Computed values

Calculations on NaPd7H2 (sodium palladium hydride) (Fm-3m) with PET-OMAD, Reuss's bound at 300 K, on a structure that the potential relaxed and DFT didn't yield a Reuss bulk modulus at 300 K from a machine-learning interatomic potential of 142.1 GPa.

With r2SCAN meta-GGA, we obtain for TlSb(AsO4)2 (P-3) a magnetic moment of 0.00 μB/atom.

Calculations on CsRb(N3)2 (P4/nbm) with HSE06 hybrid DFT yield a calculated VBM–CBM gap of 5.33 eV.

Calculations on Ac3CuGeO7 (P63) with r2SCAN meta-GGA yield a low-frequency dielectric constant of 18.3.